## adsorbate-free Si(001)-(2x1), band of the Si-H stretch of SiH bonded to three Si (one mode per cell) at the reacting site after the step H2O(g) → OH* + H* (at the two atoms of one dimer (bare Si and bare Si)), simulation cell of 2.4 nm²
r2SCAN+rVV10 results
remark: the product may have lower forms
d$_{avg}$ of the bonds involved in the stretching mode: 1.492 Å
Cartesian harmonic force constant k coupling the two atoms along their bond: 16.2 eV/Å²

## AlN(10$\bar{1}$0) slab with a single H adsorbed on every top-layer N and a single NH$_{2}$ on every top-layer Al, band of the Hf-Cl stretch of Cl bonded to Hf (one mode per cell) at the reacting site after the step N-H* + HfCl4 → N-HfCl3* + HCl, simulation cell of 0.9 nm²
HSE06-D3(BJ) results
remark: the product may have lower forms
d$_{avg}$ of the bonds involved in the stretching mode: 2.352 Å

## β-Si3N4(0001) with 6.0 NH2 and 6.0 NH per nm², band of the antisymmetric C-H stretch of CH3 bonded to N (the higher in wavenumber of 2 such; one mode per cell) at the reacting site after the step N-H* + Hf(NEtMe)4 → N-Hf(NEtMe)3* + HNEtMe, 1.5 nm² cell
PBEsol results
remark: the product may have lower forms
d$_{avg}$ of the bonds involved in the stretching mode: 1.106 Å

## hydroxylated alpha-Al$_{2}$O$_{3}$ (0001) carrying 15.3 × 10¹⁴ bridging OH/cm², band of the Al-O stretch of OH bonded to two Al (mixed with the bend of OH bonded to two Al; motion of the slab's own bonds; the higher in wavenumber of 2 such; one mode per cell) at the reacting site after the step O-H* + MoOCl4 → O-MoOCl3* + HCl, simulation cell of 1.4 nm²
rev-vdW-DF2 results
remark: the product may have lower forms
d$_{avg}$ of the bonds involved in the stretching mode: 1.789 Å

## OH/H-terminated Ge(100)-(2×1) (one of each per dimer, all OH on the same side of the dimer row), band of the Ge-O stretch of O bonded to Ge and Hf (mixed with the Hf-O stretch of O bonded to Ge and Hf; one mode per cell) at the reacting site after the step O-H* + Hf(NEtMe)4 → O-Hf(NEtMe)3* + HNEtMe, simulation cell of 1.3 nm²
rev-vdW-DF2 results
remark: the product may have lower forms
d$_{avg}$ of the bonds involved in the stretching mode: 1.784 Å

## α-cristobalite SiO2(101) with 4.9 Si-CH3 per nm², band of the Si-C stretch of CH3 bonded to Si (mixed with the motion of the slab's own bonds; 8 modes per cell), 1.6 nm² cell
PBEsol results
d$_{avg}$ of the bonds involved in the stretching mode: 1.848 Å

## amorphous HfO2 with 6.7 OH per nm², band of the O-H stretch of hydrogen-bonded OH bonded to Hf (one mode per cell), 1.2 nm² cell
PBEsol results
remark: one small patch, and a learned potential made the glass
d$_{avg}$ of the bonds involved in the stretching mode: 0.984 Å

## GaN(10-10), with one NH2 on each top Ga and one H on each top N, band of the symmetric N-H stretch of weakly hydrogen-bonded NH2 bonded to Ga (6 modes per cell), 1.0 nm² cell
PBEsol results
d$_{avg}$ of the bonds involved in the stretching mode: 1.032 Å